Q: What does r2SCAN+rVV10 give for one Kr atom in densified vitreous SiO2 (saddle-point configuration at one amorphous cell's Si8O8 ring bottleneck, nearest atom 1.69 Å from the center in the gas-free matrix, minimum penetrant–matrix distance Kr–O 2.60 Å) (remark: the glass is a bond-switching model)?
A: The highest harmonic frequency of the guest (host atoms fixed) is 220 1/cm and the 2nd highest harmonic normal-mode frequency of the gas species with the glass network fixed is 150 1/cm.